Simulation summary

## Li2MnCoAs2 [P-4m2], Sn substituting for As, 12.5% Sn
DFT-PBE results
remark: doubtful
average DOS within approximately ±0.4 eV of the Fermi level: 0.549 states/eV per atom
spin polarization near EF: -3.55 %
total magnetic moment per cell: 7.314 μB
largest on-site spin moment: 2.580 μB

## cobalt nickel silicide Co₃NiSi₈ [Pm3̄m], neutral silicon vacancy, supercell size: 24 atoms
DFT (LDA) results
average DOS within approximately ±0.4 eV of the Fermi level: 0.382 states/eV per atom

## B2 FeRh [Pm-3m]
DFT-PBEsol results
average DOS within approximately ±0.4 eV of the Fermi level: 1.038 states/eV per atom
spin polarization near EF: -52.24 %
largest on-site spin moment: 3.122 μB
free-carrier plasma energy averaged over all directions: 5.919 eV
⟨ρλ⟩ (orientational average): 7.417 10⁻¹⁶ Ω m²
measured: ordered moment = 3.3 μB (CsCl type, for Fe, antiferromagnetic phase, neutron diffraction)

## Ga3P2Sb [P3m1], neutral Sb-on-P antisite (site 2 of 2), 24-atom cell
DFT-PBEsol results
average DOS within approximately ±0.4 eV of the Fermi level: 0.058 states/eV per atom

## Si2CGe [P-4m2], Bi substituting for Ge, 25% Bi
DFT (LDA) results
average DOS within approximately ±0.4 eV of the Fermi level: 0.222 states/eV per atom

## hafnium sulfide Hf₂S [P6₃/mmc]
DFT-PBE results
average DOS within approximately ±0.4 eV of the Fermi level: 0.420 states/eV per atom

## barium tantalum titanium oxide Ba₃TaTi₂O₉ [P2/m], bismuth incorporated on the titanium sublattice, 1 of 4 replaced
DFT-PBEsol results
remark: doubtful
average DOS within approximately ±0.4 eV of the Fermi level: 0.152 states/eV per atom

## Li3Ag3Sn2 [Pmm2], under -1% of biaxial strain in the (001) plane (on the ordered crystal's own axes)
DFT-r2SCAN results
average DOS within approximately ±0.4 eV of the Fermi level: 0.266 states/eV per atom

## Sr-Pd-In compound Sr₂Pd₂In [C2/c], silver incorporated on the palladium sublattice, dopant: Ag, 25%
DFT-PBEsol results
average DOS within approximately ±0.4 eV of the Fermi level: 0.530 states/eV per atom

## hafnium titanium selenide Hf₂TiSe₆ [C2/m], neutral titanium-on-hafnium antisite, supercell size: 27 atoms
r²SCAN+D3(BJ) results
average DOS within approximately ±0.4 eV of the Fermi level: 0.155 states/eV per atom

## ordered Hf₀.₆Ti₀.₄N [R3̄m]
DFT-PBEsol results
average DOS within approximately ±0.4 eV of the Fermi level: 0.360 states/eV per atom

## tungsten tantalum selenide WTaSe₄ [P6̄m2]
DFT (LDA) results
average DOS within approximately ±0.4 eV of the Fermi level: 0.372 states/eV per atom